Simulation summary

Formula  Space group  Case  Theory  Frequency below which heat is carried in 100 nm grains (50%) [cm-1]  Frequency below which heat is carried in 100 nm grains (90%) [cm-1]
cubic KNa2Sb  Fm-3m  temperature: 300 K  r2SCAN+rVV10  57  131